First-principles data

monoclinic AgZn2GaAl (space group P2_1/m)
functional: r2SCAN
real part of the dielectric constant at a wavelength of 633 nm: -18
ε_2 at 633 nm: 33

tetragonal Rh2AuSn2 (space group P4/mbm)
functional: r2SCAN
real part of the dielectric constant at a wavelength of 633 nm: 7.3
ε_2 at 633 nm: 16

hexagonal La6CoZn2 (space group P-62m)
functional: r2SCAN
real part of the dielectric constant at a wavelength of 633 nm: -14
ε_2 at 633 nm: 24

tetragonal RuIn2 (space group P4/mmm)
functional: r2SCAN
real part of the dielectric constant at a wavelength of 633 nm: 1.0
ε_2 at 633 nm: 5.9